Calculated properties

| formula | symmetry | method | static dielectric constant |
|---|---|---|---|
| Ba2CuO3 | Immm, #71 | r2SCAN+U, with PBEsol+U's ε∞ | 19.1 |